Computed values

Within DFT (PBE), Pb4SiGe7 (P3m1) is found to have an energy of formation of 0.3 eV/atom.
Within DFT (PBE), La6YLuO12 (R-3) is found to have an energy of formation of -3.5 eV/atom.
Ti2AlSi3 (Amm2) was studied in PET-OMAD-S (machine-learned potential), where its energy of formation equals -0.6 eV/atom.
niobium(IV) selenide (P63/mmc) was studied in PET-OMat-S (machine-learned potential) (remark: doubtful: it includes the strain energy of another functional's geometry), where its energy of formation equals -0.8 eV/atom.
Within DFT (PBE), Al6As3SbP2 (Cm) (remark: doubtful: it includes the strain energy of another functional's geometry) is found to have an energy of formation of -0.5 eV/atom.
Hf4CN3 (C2/m) was studied in DFT (PBEsol), where its energy of formation equals -1.8 eV/atom.
Within PBE+D3(BJ), In4SeS3 (R3m) is found to have an energy of formation of -0.6 eV/atom.
Within DFT (PBE), InAl2P2As (P3m1) (remark: doubtful: it includes the strain energy of another functional's geometry) is found to have an energy of formation of -0.5 eV/atom.
Within PET-MAD-S 1.6 (machine-learned potential), In5PAs3Sb (R3m) is found to have an energy of formation of -0.3 eV/atom.
KNdTe2 (R-3m) was studied in PET-OMat-S (machine-learned potential), where its energy of formation equals -1.4 eV/atom.
TaSbO5 (Cc) was studied in DFT (PBEsol) (remark: doubtful: it includes the strain energy of another functional's geometry), where its energy of formation equals -2.1 eV/atom.
Within DFT (PBEsol), AgAuS (Cmcm) is found to have an energy of formation of 0.1 eV/atom.
Within DFT-LDA, InBP2 (R3m) (remark: doubtful: it includes the strain energy of another functional's geometry) is found to have an energy of formation of 0.1 eV/atom.
Al2AsN (Cm) was studied in MACE-MPA-0 (machine-learned potential) (remark: doubtful: it relaxed to a cell whose proportions differ from the given one's by over 8%), where its energy of formation equals -0.7 eV/atom.
Bi5SbNi6 (R32) was studied in DFT (PBEsol), where its energy of formation equals -0.1 eV/atom.
InGaAlP3 (P3m1) was studied in DFT (PBE), where its energy of formation equals -0.4 eV/atom.